Task: estimate the r2SCAN+rVV10 result for CuTaO2I2 (Cmcm).
Answer: theoretical density 6.97 g cm⁻³, formation energy with respect to competing phases 20 meV per atom and cohesive energy of the solid 5.14 eV/atom

Q: What does DFT-r2SCAN give for CsK3Se2 (P-3m1)?
A: The theoretical density is 2.75 g cm⁻³, the formation energy with respect to competing phases is 34 meV per atom and the cohesive energy of the solid is 2.65 eV/atom.

Task: estimate the DFT-r2SCAN result for RhBe4Ge (F-43m).
Answer: theoretical density 5.97 g cm⁻³, formation energy with respect to competing phases 117 meV per atom, cohesive energy of the solid 4.33 eV/atom and total DOS at the Fermi energy 0.17 per eV per atom

Q: What does DFT-PBE give for CaPtGe (Pnma)?
A: The theoretical density is 8.49 g cm⁻³, the cohesive energy of the solid is 4.63 eV/atom and the total DOS at the Fermi energy is 0.45 per eV per atom.